Simulation summary

1. monoclinic ZnAu4Pd3 (space group C2/m, No. 12): r²SCAN CIE 1976 lightness 84, CIELAB a* (+ red, − green) 0.00, b* 7, C* (CIELAB color) 7
2. tetragonal BiCe2SbSe2 (space group P-4m2, No. 115): HSE06 computed band gap Eg 0.00 eV
3. orthorhombic PdAg2F5 (space group Immm, No. 71): r²SCAN atomic volume 14.1 A^3/atom
4. CsK2SbF6 (space group R3): r²SCAN absolute value of eQV_zz/h at the antimony nucleus 329 MHz, highest nuclear quadrupole resonance frequency of antimony 98.7 MHz
5. Y3IrPtAgIn3 (space group P-6): r²SCAN Y 4d electron count per atom (filled states) 2.0, band center ε_4d − EF of occupied Y states -2.41 eV, Ir 5d electron count per atom (filled states) 8.1, band center ε_5d − EF of occupied Ir states -2.32 eV, Pt 5d electron count per atom (filled states) 9.0, band center ε_5d − EF of occupied Pt states -3.17 eV
6. BaSrSi2 (space group Amm2): r²SCAN mean atoms-in-molecules (AIM) basin volume for Ba 30.1 Å3, mean atoms-in-molecules (AIM) basin volume for Sr 22.3 Å3, mean atoms-in-molecules (AIM) basin volume for Si 33.4 Å3
7. Ti6ZnAl3 (space group P21/m): r²SCAN Ti 3d electron count per atom (filled states) 3.0, band center ε_3d − EF of occupied Ti states -1.36 eV, Zn 3d electron count per atom (filled states) 9.9, band center ε_3d − EF of occupied Zn states -7.35 eV, Al 3p electron count per atom (filled states) 2.6, band center ε_3p − EF of occupied Al states -2.78 eV
8. marcasite-type MnSb2 (space group Pnnm, No. 58): r²SCAN Mn 3d electron count per atom (filled states) 5.6, band center ε_3d − EF of occupied Mn states -3.21 eV, Sb 5s electron count per atom (filled states) 1.8, band center ε_5s − EF of occupied Sb states -9.42 eV, Sb 5p electron count per atom (filled states) 3.5, band center ε_5p − EF of occupied Sb states -2.92 eV